First-principles data

1. Na2In3BrCl4 (#12): DFT (PBEsol) longitudinal speed of sound in a polycrystal 2.680 km/s, transverse speed of sound in a polycrystal 1.283 km/s, elastic Debye temperature 142.2 K